DFT results

- SrPb3O4 (space group I4mm): HSE lowest optical phonon at the zone centre (negative if imaginary) 55.82 cm⁻¹
- CuIr4 (space group I4/m): r2SCAN+D3(BJ) volume 14 Å³ per atom
- MgCaSe2 (space group P4/mmm), -0.5% biaxial strain parallel to (100): B3LYP calculated band gap 2.5 eV
- MoSi2C3 (space group P63mc): HSE12+SOC calculated band gap 0.0 eV
- ZnTlAlSe3Te (space group P1), -1.5% biaxial strain in the (001) plane, other dimensions held: GGA-PBEsol lowest optical phonon at the zone centre (negative if imaginary) 53.27 cm⁻¹
- SnAg2Cu2Sb (space group P4mm): MACE-MPA-0 (machine-learned potential) (remark: without LO-TO splitting) top optical phonon 152 cm⁻¹
- HfAsSb (space group P4/nmm): r²SCAN density 9.414 g/cm³, mean distance to the nearest neighbour 2.762 Å, lattice constant a 3.990 Å, lattice constant c 8.314 Å, mean distance from the Sb site to its 8 nearest neighbours 2.978 Å
- MoZrHf2N4 (space group Pmmm): SevenNet-l3i5 (machine-learned potential) shear modulus (Hill average) 76.93 GPa, Young's modulus (Hill average) 209.9 GPa, Poisson's ratio (Hill average) 0.364, longitudinal speed of sound in a polycrystal 5.771 km/s, transverse speed of sound in a polycrystal 2.668 km/s, elastic Debye temperature 396.1 K
- AlNi4ZnP (space group P4/mmm): SevenNet-0 (machine-learned potential) (remark: without LO-TO splitting) top optical phonon 310 cm⁻¹
- Hg3CdSeTe3 (space group Pmm2): GGA-PBEsol volume 33 Å³ per atom
- LaGa2Cu3O6 (space group C2/m): HSE density 6.013 g/cm³, mean distance to the nearest neighbour 1.918 Å, lattice constant a 5.589 Å, lattice constant b 9.682 Å, lattice constant c 6.050 Å, β of the conventional cell 107.6 °
- VCs2F4 (space group I4/mmm): SCAN+rVV10 net moment 0.0 μB per atom
- Mg2SeTe (space group R-3m): r²SCAN lattice constant a 4.037 Å, lattice constant c 19.79 Å, density 4.551 g/cm³, mean distance to the nearest neighbour 2.825 Å
- SnIn2Rh2 (space group P-3m1), +1.5% biaxial strain parallel to (0001): HSE (remark: without LO-TO splitting) top optical phonon 198 cm⁻¹
- AlCu (space group Pm-3m), (001) biaxial strain, ε∥ = +2.4%, ε⊥ = 0: r²SCAN calculated band gap 0.0 eV [lab value: unstrained AlCu (body-centered orthorhombic): band gap = 0 eV (metallic, no gap)]
- Bi2Pb3Ca2O2 (space group P-4m2): WC (remark: doubtful: it includes the strain energy of another functional's geometry) energy of formation -1.0 eV per atom